* non-crystalline In–Ga–Zn oxide with [In]:[Ga]:[Zn] = 1:3:2, O atom (bonded to 2 Ga and 1 Zn at 1.85 to 1.98 Å), defect-free, quenched sample 3: HSE06 on r2SCAN geometries (remark: such values missed their lab check; a learned potential made the glass) ¹⁷O NMR quadrupolar coupling parameter C_Q 5.16 MHz
* gas-phase electron-impact dissociative ionization V(CF3)Cl3 + e⁻ → V(CF3)Cl2⁺ (rearranged) + Cl + 2e⁻: r2SCAN-D4//ωB97X-D3(BJ) (remark: not checked against measurements) thermochemical threshold at 0 K 11.21 eV
* an extra Cu atom in organosilicate glass (SiCOH) with CH2 as a quarter of its bridges, charge 0, mean over cells: r2SCAN (remark: the glass is a bond-switching model; a saddle is unconfirmed) q_Bader(Cu) at the migration saddle 0.27 e, net spin moment at the migration saddle point 1 Bohr magnetons, distance from Cu to its nearest atom at the transition state of migration 1.57 Å, elastic strain energy of the glass network at the migration transition state 1.49 eV
* Si0.5Ge0.5(100)-2×1 with one H saturating the dangling bond of each dimer atom, etch step (*Ge)(*GeH)(*Si)SiH + H(g) → (*Ge)(*GeH)SiH2 + *Si• (H• breaking the Si-Si back bond), at a site with one Si that starts bonded to H at 1.49, Si at 2.36, Ge at 2.40 and Ge at 2.45 Å, whose 2.36 Å bond breaks, 1.22 nm² cell: r2SCAN+rVV10 (remark: not checked against measurements; one random arrangement of the alloy) energy of reaction (infinitely separated reactants to product) -1.03 eV